Simulation summary

According to SevenNet-0 (machine-learned potential), Pb2Sn2HgS5 (space group Cm, monoclinic) (Cm chemical order, 62% hetero-pairs) has a ΔE relative to the Cm ordered structure (14% unlike pairs) of -0.648 meV/atom.